Calculated properties

Crystal & Symmetry & Case & Theory & Result \\
\hline
Nd4Rh2Hg5 & P2/m & (10-1) surface & r²SCAN & WF 3.9 eV \\
monoclinic ZnCu2SiTe2S2 & C2, No. 5 & temperature: 300 & HSE & lattice thermal conductivity along the most conductive direction at 300 K from the Boltzmann transport equation with HSE06 5.04 W/m·K; orientation-averaged phonon thermal conductivity at 300 K excluding phonon-isotope scattering (BTE with the HSE06 hybrid functional) 4.89 W/m·K; HSE06-BTE ratio of four-phonon to total scattering for heat-conducting modes at T = 300 K 11.4 %; phonon mean free path at which the normalized cumulative κ_L reaches 0.5 (BTE with HSE06, T = 300 K) 101.9 nm; lattice thermal conductivity κ_a at 300 K (Boltzmann transport, HSE06 hybrid functional) 4.95 W/m·K; b-axis lattice thermal conductivity at 300 K (HSE06, phonon BTE) 4.79 W/m·K \\
monoclinic Sn3ZnNa2 & Cm, No. 8 & - & r²SCAN & ratio of the second-largest to the largest principal plasma energy 0.78; solar absorptance of a flat surface 46 %; visible light transmittance of a film 10 nm thick 17 %; −Re(ε)/Im(ε) at a wavelength of 633 nm 0.00; reflectance at 633 nm 52 %; reflectance difference between polarizations at 633 nm 8 points \\
melilite-type strontium zinc silicate & - & - & Slack's formula on r2SCAN's elastic constants & lattice thermal conductivity estimated with the Slack equation at 300 K 3.5 W/m·K \\
orthorhombic WErC2 & Pnma, No. 62 & - & r²SCAN & mean atomic volume 13 Å³ per atom \\
ZnAlSbTe & R3m & - & HSE & calculated E_g 2.0 eV \\
Pb3TiO5 & P21 & - & HSE & magnetization M 0.0 μB/atom \\
orthorhombic Al4CoSr & Pmma, No. 51 & - & linear response in r2SCAN & λ_e-ph 0.29 \\